Computed values

DFT (r2SCAN) gives the (110) surface of MgPtSn (F-43m) a WF of 4.18 eV. r²SCAN+rVV10 gives a neutral Mg vacancy in Mg3Se2S (No. 71) a change in total cell magnetization due to one vacancy of 0.00 μ_B. the RPA on formation and cohesion (on r²SCAN's orbitals) gives TcAl6 (No. 63) an E_f (RPA) of -0.29 eV atom⁻¹ and a RPA atomization energy per atom of 4.04 eV atom⁻¹. r²SCAN+rVV10 gives Ga3AsSe3 (No. 7) a bulk modulus of 48 GPa. DFT (r2SCAN) gives Cu23O12 (No. 16) (remark: the magnetic order is undecided) a net magnetization of 0.03 μB/atom. DFT (r2SCAN) gives Sr3Mg4Sn4 (No. 71) a shear modulus G of 33 GPa and an elastic modulus (E) of 78 GPa. DFT (r2SCAN) predicts that PdSiSe (No. 198) has a mass density of 6.63 g/cm^3 and an E_coh of 4.19 eV atom⁻¹. r²SCAN+rVV10 gives Hg3As4O12I2 (No. 15) a minimum anti-site pair energy of 6.09 eV. DFT (r2SCAN) gives B4As3P (Pmn21) an atomic volume of 13.2 Å^3/atom. r²SCAN+rVV10 gives GaSCl (No. 160) an interlayer slip barrier per unit area of 1.09 meV/Å^2. DFT (r2SCAN) gives TiNb3C4 (No. 65) a shear modulus G of 213 GPa and an elastic modulus (E) of 517 GPa. DFT (r2SCAN) predicts that Sc16Ni3Pd5 (No. 160) has an atomic volume of 19.4 Å^3/atom.